Simulation summary

low-density a-InGaZnO₄ (ρ = 5.24 g/cm³), Ga atom (bonded to 4 O; 3.38 Å from the defect) at an O vacancy holding two H (charge 0; as two H on metals; the missing O was bonded to 2 In and 2 Zn; nearest metals Zn at 2.1 Å, In at 2.2 Å, Zn at 2.6 Å, In at 3.2 Å and Ga at 3.4 Å); r2SCAN (remark: not checked against measurements; a learned potential made the glass; includes a lasting rearrangement of the glass; with the core hole its sign may differ); initial-state Ga 1s binding-energy shift (relative to its element's mean in the defect-free film) 0.22 eV; initial-state Ga 1s binding-energy shift (relative to the same atom without the defect) -0.14 eV